Calculated properties

The reaction O-H* + SiH2(NEt2)2 → O-SiH2(NEt2)* + HNEt2 (first ligand exchange) on amorphous SiO2 with 4.1 OH/nm² (1.45 nm² supercell) was studied in HSE06-D3(BJ)//r²SCAN+rVV10 (remark: r2SCAN+rVV10 missed its lab check on barriers; a higher saddle may lie on the way; one patch of a glass that a learned potential made), where its ΔE‡ (largest minimum-to-saddle-point energy rise) equals 0.27 eV. The reaction O-H* + Ta(NMe2)5 → O-Ta(NMe2)4* + HNMe2 (first ligand exchange) on chlorinated α-Al2O3(0001) with surface densities of 5.1 nm⁻² terminal Cl and 5.1 nm⁻² bridging OH (1.37 nm² supercell) was studied in HSE06-D3(BJ)//r²SCAN+rVV10 (remark: r2SCAN+rVV10 missed its lab check on barriers; a higher saddle may lie on the way), where its energy barrier measured from an intermediate equals 4.09 eV, its E_TS relative to separated reactants equals 1.35 eV and its reverse activation barrier with an intermediate as starting state equals 3.18 eV. Within HSE06-D3(BJ)//r²SCAN+rVV10 with a ωB97M-V cluster correction, the reaction N-H* + N-B(NH2)2* → (N)2B(NH2)* + NH3 (condensation; following N-H* + BCl3 → N-BCl2* + HCl and then N-BCl2* + NH3 → N-BCl(NH2)* + HCl and then N-BCl(NH2)* + NH3 → N-B(NH2)2* + HCl; the grafted B is bonded to one NH of the surface) on β-Si3N4(0001) terminated with 6.0 NH2 and 6.0 NH groups per nm² (cell area 1.50 nm²) (remark: not checked against measurements; a higher saddle may lie on the way; the saddle covers only part of the step) is found to have an activation energy E_a of 1.65 eV and a transition-state energy relative to the adsorbed products of 0.49 eV. The reaction GaCH3* → Ga* + CH3* (decomposition of an adsorbed fragment; the group's CH3 moves to a surface Ge atom that is two bonds from its site) bridging the two atoms of one dimer (Ge and Ge) on Ge(001)-(2×1), bare except at the reaction site (2.56 nm² supercell) was studied in rev-vdW-DF2//r²SCAN+rVV10 (remark: r2SCAN+rVV10 missed its lab check on barriers; the surface rearranged as it relaxed), where its E_a from the start of the path equals 0.83 eV and its energy barrier of the reverse step equals 1.44 eV. The reaction I* + H* → HI(g) (recombinative desorption) at the two atoms of one dimer (Si-I and Si-H) on otherwise saturated Cl/Si(001)-(2×1) surface (cell area 2.36 nm²) was studied in RPBE//r²SCAN+rVV10 (remark: r2SCAN+rVV10 missed its lab check on barriers; the saddle may be that of another motion), where its activation energy E_a equals 2.23 eV, its transition-state energy relative to the adsorbed products equals 0.07 eV and its overall energy barrier including desorption (largest rise from any state to a subsequent one) equals 2.31 eV.